AsFNa₄ (space group R3̄m) by PBEsol -> E_form -1.00 eV per atom
Ba₂O₅Sb₂ (space group P2₁/c), +1% (001) biaxial strain by PBEsol+D3(BJ) -> electron effective mass m* 0.52 m₀
GaSe, freestanding sheet by PBE0@PBE -> electron affinity 3.13 eV
BaPbZrHfO6 (space group Pmmm), on the lattice of BaPbZrTiO6 by PBEsol -> average nearest-neighbor distance 2.190 Å, average of the 6 shortest interatomic distances from the Hf site 2.024 Å
AlGaNP (space group Pmc2₁) by PBEsol -> length of lattice vector a 3.506 Å, lattice constant b 6.038 Å, length of lattice vector c 5.686 Å, D_calc 3.909 g/cm³, average nearest-neighbor distance 2.042 Å, minimum distance from Al to its nearest neighbors 1.901 Å
BiSb3Te6, sheet, +3% biaxial strain in its plane by LDA -> orientationally averaged effective hole mass (harmonic average) 0.560 m₀
BGeLiO₄ (space group I4̄), +2.4% biaxial strain in (001), no Poisson relaxation by SevenNet-0 (machine-learned potential) -> strain energy per atom 6.504 meV/atom, ⟨σ_∥⟩ (tension positive) 3.983 GPa
ordered CuCd₀.₅Zn₀.₅O₂ (space group Cm) by PET-OMat-S (machine-learned potential) -> bulk modulus B_0 108 GPa
ordered Hf₀.₇₅Ti₀.₂₅C (space group Pm3̄m) by PBEsol -> E_form -0.96 eV per atom
orthorhombic BaO₃Ti by PBEsol+U (remark: doubtful) -> calculated minimum vertical band gap 2.353 eV [measured: BaO3Ti (tetragonal, P4mm): smallest direct gap 3.13 eV (single crystal, 298 K, from k^2 extrapolation, optical absorption edge)]
rocksalt SrTe (space group Fm3̄m) by PET-OMat-S (machine-learned potential) -> v_L (polycrystal) 3.591 km s⁻¹, isotropic aggregate V_S 2.072 km s⁻¹, Debye temperature from elastic constants 203.7 K
ordered Mg₀.₅Zn₀.₅O (space group R3̄m) by rigid-ion Morse (force field) -> bulk modulus B_0 179 GPa
ordered Ta₀.₅Nb₀.₅P (space group Imm2) by revPBE -> V/N 16.1 Å³/atom
CaCdCl₄, freestanding sheet, +3% in-plane uniaxial strain perpendicular to the shortest lattice vector, other dimensions fixed by PBE -> calculated band gap E_g 3.97 eV
CoFe₃NiPt (space group P3m1), -0.75% (0001) biaxial strain by PBEsol -> electronic density of states near the Fermi level (within about 0.2 eV) 1.000 states/eV per atom, spin polarisation near the Fermi level -10.31 %, largest local magnetic moment (spin contribution) 2.538 μB
O₄ScTa (space group P4̄m2) by PET-OMat-S (machine-learned potential) -> V/N 10.8 Å³/atom